Computed values

## HfSi3CGe3 (space group Pmm2)
LAK results
formation enthalpy: 0.1 eV atom⁻¹

## ordered SrSe0.5Te0.5 (space group R-3m, rhombohedral)
r²SCAN results
total (electronic + ionic) dielectric constant: 11

## CdPb3S3Se (space group R3m, rhombohedral), cell parameters taken from MgPb3S3Se
r2SCAN+rVV10+SOC results
calculated lowest direct band-gap energy E_dir: 0.484 eV

## PdAl (space group P213)
r²SCAN results
EPC constant λ: 0.209
electron mean free path at 300 K: 15.30 nm

## In4N3Sb (space group R3m, rhombohedral)
GFN1-xTB (tight binding) results
remark: without LO-TO splitting
maximum zone-center phonon frequency (no LO-TO splitting): 467 cm^-1

## Ti2TaCu (space group P4/mmm)
HSE results
remark: doubtful: it includes the strain energy of another functional's geometry
formation enthalpy: 0.1 eV atom⁻¹

## HgZn2S3 (space group R3m, rhombohedral)
r²SCAN results
calculated lowest direct band-gap energy E_dir: 1.124 eV

## ZrMo2B2 (space group I4/mmm, tetragonal)
TM results
mean atomic volume: 13 A^3/atom

## BaSBr (space group Immm, orthorhombic)
PET-OMAD-S+D3(BJ) (machine-learned potential) results
frequency of the lowest Γ-point optical mode (negative values denote imaginary frequencies): 46.93 cm^-1
isotropic average of the lattice thermal conductivity tensor at 300 K: 2.183 W/m·K
average κL at 300 K (isotopically pure): 2.190 W/m·K

## cubic mercury telluride (space group F-43m, cubic), uniaxial strain ∥ [111]: +3%
MN15 results
calculated lowest direct band-gap energy E_dir: 0.911 eV
expt.: unstrained HgTe (zincblende, F-43m): band gap = 0.0 eV (298 K, zero-gap, direct)

## TeBr3 (space group Cm, monoclinic), at 1.5 GPa
LDA results
mean atomic volume: 29 A^3/atom

## ordered Zr0.75Ti0.25O2 (space group P-43m, cubic)
GGA-PBEsol results
remark: without LO-TO splitting
maximum zone-center phonon frequency (no LO-TO splitting): 725 cm^-1